Simulation summary

1. Ru₂NbAl (P4/mmm, no. 123): r²SCAN EFG tensor eigenvalue Vzz for Ru -4.15 ×10²¹ V/m², quadrupole asymmetry parameter for ruthenium 0.00, Ru quadrupolar coupling constant CQ (absolute value) 46.2 MHz, highest ν_NQR(Ru) 13.9 MHz, EFG tensor eigenvalue Vzz for Nb 3.31 ×10²¹ V/m², quadrupole asymmetry parameter for niobium 0.00